Computed values

## intermediate complex in the ligand exchange HfCl₄ + Ga(CH₃)₃ → Hf(CH₃)Cl₃ + Ga(CH₃)₂Cl in the gas phase, singlet, containing both reactant and product bonds, off the reaction pathway
ωB97X-D3(BJ) results
Hf–Cl distance (bond broken in the reaction): 2.52 Å
Mayer bond index of the Hf-Cl bond that the reaction cleaves: 0.65
Ga–C distance (bond broken in the reaction): 2.03 Å
Mayer bond index of the Ga-C bond that the reaction cleaves: 0.82
d(Hf–C) for the bond formed by the reaction: 2.67 Å
MBO of the Hf–C bond that forms in the reaction: 0.31

## zinc-blende Si₀.₅Ge₀.₅, Ga–Ga defect pair (GaSi–GaSi), an ordered alloy, charge -1, spin 1/2, about C2v symmetry, nucleus: Ga with 4 Ge at 2.42 to 2.45 Å, part of the defect, 2.44 Å from the atom with the most spin, mean of 2 alike
PBEsol on HSE06 geometries results
remark: the cell is far too small for this state
∫(ρ↑ − ρ↓) dV over the atom's Voronoi cell: 0.035 electrons

## surface reaction Al(iPr-amd)(C₂H₅)₂(a) → Al(C₂H₅)₂(a) + iPr-amd(a) on a slab of Al-terminated Ni₂Al₃(101̄1), iPr-amd: N,N'-diisopropylacetamidinate
r2SCAN+rVV10//rev-vdW-DF2 results
remark: this method puts whole depositions too far uphill
surface reaction energy ΔE, each adsorbate in its own cell: -0.49 eV

## adsorbate-free Ta(110) surface, ordered monolayer of the carboxylic acid C12H24O3 (R-COOH → RCOO* + ½ H2, R = 11-hydroxyundecyl), packing density 3.72 molecules/nm², 2 per supercell
optB88-vdW on rev-vdW-DF2 geometries results
remark: not checked against measurements; noisy by about 0.05 eV
work function of the unfunctionalized surface: 4.99 eV

## gaseous RuCl3(OH), name: trichloro(hydroxo)ruthenium
G0W0@ωB97X-D3(BJ)//ωB97X-D3(BJ) results
remark: not checked against measurements
IE of occupied level 1, numbered from the top with degenerate levels merged: 9.8 eV
IE of occupied level 2, numbered from the top with degenerate levels merged: 10.0 eV
IE of occupied level 3, numbered from the top with degenerate levels merged: 11.5 eV
IE of occupied level 4, numbered from the top with degenerate levels merged: 11.8 eV
IE of occupied level 5, numbered from the top with degenerate levels merged: 12.2 eV
IE of occupied level 6, numbered from the top with degenerate levels merged: 12.8 eV

## Ir(C₂H₄)₂(acac)/O₃ thermal ALD process for Ir on Ir(211), doses: 10 Pa for 2 s then 100 Pa for 10 s, with 5 s purges, acac: acetylacetonate
a mean-field microkinetic model on rev-vdW-DF2 (worse than guessing on published processes) results
remark: this model missed its lab check; every site acts as a step edge in the model; the model has no sink for the precursor's carbon, so any that stays limits growth; crowding rests on a rough rule; etching; that may be false, as this functional puts deposition too far uphill; the outcome rests on a by-product's vapour pressure, which is very unsure; etching may be this functional's error
net areal density of Ir atoms added per cycle at 400 °C: -4.0 atoms/nm²

## Ni_ads on free-standing monolayer puckered GeSe
HSE06 results
remark: the same atoms are lower as another defect; such values missed their lab check
ε(+/0) − Ev: 0.54 eV
Ec − ε(+/0): 1.37 eV
ε(+1/0) − E_vac: -4.57 eV
ε(0/-) − Ev: 1.03 eV
Ec − ε(0/-): 0.88 eV
ε(0/-1) − E_vac: -4.08 eV

## SiO₂(101) (α-cristobalite, single SiOH: 4.9 nm⁻²), O atom (in C4H13N2O3Si; bonded to O and Si) of the adsorbed product of the step O-SiH(NMe2)2* + O3 → O-Si(NMe2)2(OOOH)* (earlier: SiH(NMe2)3 binds at O-H and loses NMe2 as HNMe2), coverage 0.61 × 10¹⁴ cm⁻²
r2SCAN ΔSCF on r2SCAN+rVV10 geometries results
remark: its lab check passed, but had no case like this; the product may have lower forms; less sure, as electrons probably drifted into a level that the hole pulls down
O 1s core ionization energy (relative to the vacuum level of the surface with no adsorbate, calibrated using one experimental peak): 538.52 eV
oxygen 1s core-electron binding energy shift (ΔCEBE) from the same level in the substrate: 0.55 eV
final-state component of the O 1s CLS (referenced to the substrate line): -0.60 eV

## gaseous NbF5(NMe3), name: pentafluoro(trimethylamine)niobium
ωB97M-V without VV10//ωB97X-D3(BJ) results
dipole moment: 5.10 D

## gas-phase protolysis Mo((CH3)3CN)2(N(CH3)2)2 + N2H4 → Mo((CH3)3CN)2(N(CH3)2)(NH2NH) + HN(CH3)2
ωB97X-D3(BJ) results
S(TS) − S(separated reactants) at 298 K and 1 bar on the singlet spin surface: -206.3 J/(mol K)
ZPE contribution to ΔH‡ relative to the separated reactants on the singlet surface: -1.1 kJ/mol

## amorphous indium zinc oxide with an atomic In:Zn ratio of 5:1, O atom (neighbours Zn at 1.97 Å (which has 4 O), In at 2.07 Å (6 O), In at 2.14 Å (5 O); 2.97 Å from the defect) at interstitial H (charge -1; as H on metal; nearest metals In at 1.8 Å, In at 1.9 Å, In at 3.0 Å, In at 3.5 Å and Zn at 3.6 Å)
HSE06 on r2SCAN geometries results
remark: such values missed their lab check; a learned potential made the glass; usually not the lowest form at this charge
C_Q(¹⁷O): 3.06 MHz
EFG tensor asymmetry: 0.14

## wurtzite ZnO [P63mc], Cu on Zn's site next to Na on Zn's site, charge 0, spin 1, about Cs symmetry, nucleus: O with 1 Cu at 1.89 Å and 3 Zn at 2.02 to 2.04 Å, 1.89 Å from the atom with the most spin, mean of 2 alike
HSE06 results
oxygen-17 hyperfine interaction tensor eigenvalue closest to zero: -3.30 MHz
oxygen-17 hyperfine interaction tensor eigenvalue with the middle absolute value: -8.04 MHz
¹⁷O principal hyperfine coupling constant (largest in magnitude): -62.5 MHz
core-polarization contribution to the ¹⁷O isotropic hyperfine coupling constant: 17.8 MHz